DFT results

At the vdW-DF3-opt2 level, Pt3Pd2Zn4 in P-3m1 (remark: doubtful: it includes the strain energy of another functional's geometry) shows an E_form of -0.49 eV/atom.

At the HSE06 level, a neutral vacancy on the lanthanum sublattice (V_La) in LaRhAsO in #129 (32 atoms per supercell) shows a density of states N(E) averaged over approximately E_F ± 0.4 eV of 0.290 states/eV per atom.

At the HSE06+D3(BJ) level, an atomically thin sheet of ordered Hf₀.₅Zr₀.₂₅Ti₀.₂₅Te₂ in #12 (2-layer slab) shows a computed band gap of 0.00 eV.

At the PBEsol level, the (10-11) surface of MgBe2N2 in P-3m1 (13.6 Å film) shows an electron affinity (EA) of 1.21 eV.

According to CAM-B3LYP, Cr substituting for Co in Sr2CoTeO6 in P21/c (1 in 4) has a computed gap between the highest occupied and lowest unoccupied levels of 2.170 eV, a M_tot per cell of 13 μ_B and a highest spin magnetic moment among all atomic sites of 3.170 μ_B.

According to r2SCAN+SOC, a hafnium-for-zirconium substitution (Hf_Zr) (3-fold site) in Zr₃GeN₂ in #194 (1 out of 18) has a density of states N(E) averaged over approximately E_F ± 0.4 eV of 0.331 states/eV per atom.

According to r2SCAN, CrAl₇ in #225 has a density of states N(E) averaged over approximately E_F ± 0.4 eV of 0.398 states/eV per atom, a spin polarization near E_F of 6.54 % and a highest spin magnetic moment among all atomic sites of 3.390 μ_B.

According to r2SCAN, a neutral vacancy on the oxygen sublattice (V_O) (site 1 of 2) in FeSb₂O₆ in #136 (36 atoms per supercell) has a density of states N(E) averaged over approximately E_F ± 0.4 eV of 0.180 states/eV per atom, a spin polarization near E_F of -68.23 %, a M_tot per cell of 17.21 μ_B and a highest spin magnetic moment among all atomic sites of 3.787 μ_B.

At the HSE06 level, a thin film exposing the (10-10) face of TiCoGe (~10 Å thick, indexed on the ordered crystal's axes) shows a computed band gap of 0.00 eV.

According to r2SCAN+rVV10, a neutral Y vacancy (next to 12 Mg and 4 Y) in CaMg8Y3 in P3m1 (36-atom cell, from the pure elements) (remark: doubtful: it includes the strain energy of another functional's geometry) has an E_form of 2.18 eV.

According to r2SCAN+D3(BJ), Sn4GeSe10 in P-3m1 has a cell parameter a of 3.781 Å and a cell parameter along the c axis of 31.01 Å.

At the r2SCAN level, an indium-for-gold substitution (In_Au) (site 6 of 7) in Au₁₃Cu₂ in #2 (1 out of 26) shows a density of states N(E) averaged over approximately E_F ± 0.4 eV of 0.263 states/eV per atom.